Bi2ITe (R-3m), (0001) biaxial strain, ε = -0.8% by rev-vdW-DF2 -> volume 37.7 Å³/atom
Mn2C (manganese carbide) (P63/mmc), cell parameters taken from Mn2N by revTPSS -> density of states within about 0.2 eV of the Fermi level 0.493 states/eV per atom